Calculated properties

r2SCAN run on Pd₈AuIn₂(001) surface in C2/m, 12.1 Å film finished: WF = 4.42 eV